Calculated properties

compound; space group; system; theory; remark; CBM depth below vacuum [eV]
K2LiGaAs2; Cmce; (110) face, 9.6 Å thick film; DFT (PBEsol); -; 2.4
AlBNP; P3m1; (11-20) face, 9.5 Å thick film; HSE06 hybrid DFT; -; 3.1
Mg2SeI2; P-3m1; sheet, 1 layer; rVV10; -; 3.7
Hf4ZrS5Se5; Cm; sheet, 2 layers; r²SCAN+rVV10; doubtful; 5.0
Pb3SSe2; P-3m1; (11-20) face, 8.5 Å thick film; HSE06@PBE; -; 3.3
UO2F2; R-3m; sheet, 4 layers; HSE06+D3(BJ); -; 5.3
KHSe3; P-1; (001) surface, 6.3 Å film; HSEsol; -; 3.4
BiSbSeTe2; -; nanosheet; MS1; doubtful; 4.4
RbScGeBr6; P312; (11-20) face, 14.0 Å thick film; DFT-LDA; -; 4.0
Rb2PdI6; I4/m; (101) face, 19.0 Å thick film; DFT (PBEsol); -; 5.1
BiAlO3; Pcca; (001) face, 9.8 Å thick film; WC; -; 3.4
CoRhF6; R-3; (11-20) face, 5.0 Å thick film; HISS; doubtful: this k-mesh is coarse for a metal; 6.6